Calculated properties

B11 TiAg (P4/nmm), Sn substituting for Ti, 1 in 16 by GGA-PBEsol -> substitution energy -0.26 eV
monoclinic Al4CuNiRu2 (Cm, No. 8), cobalt on the nickel site (Co_Ni), 1 out of 4 by HSE12s -> density of states within about 0.4 eV of the Fermi level 0.241 states/eV per atom